| Crystal | Symmetry | Case | Method | Result |
|---|---|---|---|---|
| TaNbO5 | Pmm2 | applied [100]–[001] shear of +3.38% | DFT (PBEsol) | strain energy per atom 2.821 meV atom⁻¹; stress in shear 1.935 GPa |
| Hf2ZrTaO8 | Pmm2 | biaxial ε_∥ = -1%, (001) plane | MACE-MPA-0 (machine-learned potential) | strain energy per atom 4.041 meV atom⁻¹; average in-plane stress (tensile positive) -5.814 GPa |
| HfZrC2 | P4/mmm | +1% uniaxial strain along [001], other dimensions held | SevenNet-0 (machine-learned potential) | strain energy per atom 2.035 meV atom⁻¹; σ_uniaxial (tensile > 0) 4.968 GPa |
| tetragonal hafnium oxide | - | biaxial ε_∥ = +0.75%, (001) plane | DFT (PBE) | strain energy per atom 2.090 meV atom⁻¹; average in-plane stress (tensile positive) 4.170 GPa |
| HfGeO4 | I41/a | -1.5% uniaxial strain along [100], other dimensions held | DFT (PBE) | strain energy per atom 3.338 meV atom⁻¹; σ_uniaxial (tensile > 0) -6.290 GPa |
| ordered AlAs0.25P0.75 | P-43m | biaxial ε_∥ = +1.5%, (111) plane | DFT (PBEsol) | strain energy per atom 5.086 meV atom⁻¹; average in-plane stress (tensile positive) 2.567 GPa |
| Al3V3N8 | P-6 | ε_[1-100] = +1.6%, uniaxial | MACE-MPA-0 (machine-learned potential) | strain energy per atom 1.059 meV atom⁻¹; σ_uniaxial (tensile > 0) 1.773 GPa |
| In2GeSiO7 | Cm | biaxial ε_∥ = +1.2%, (001) plane | SevenNet-l3i5 (machine-learned potential) | strain energy per atom 1.812 meV atom⁻¹; average in-plane stress (tensile positive) 1.881 GPa |
| NaSr2LaTi4O12 | P-42m | biaxial ε_∥ = +1.6%, (001) plane | DFT (PBE) | strain energy per atom 5.332 meV atom⁻¹; average in-plane stress (tensile positive) 4.601 GPa |
| trigonal tellurium | P3_121 | +2.4% (0001) biaxial strain, out-of-plane dimension fixed | r2SCAN+D3(BJ)-ATM | strain energy per atom 3.878 meV atom⁻¹; average in-plane stress (tensile positive) 0.681 GPa |
| boehmite (HAlO2) | Cmc2_1 | +1.6% (010) biaxial strain, out-of-plane dimension fixed | DFT-LDA | strain energy per atom 5.533 meV atom⁻¹; average in-plane stress (tensile positive) 7.033 GPa |
| Fe9CoPt2 | P2/m | applied [001]–[010] shear of +3.6% | PET-OMat-S (machine-learned potential) | strain energy per atom 4.535 meV atom⁻¹; stress in shear 3.204 GPa |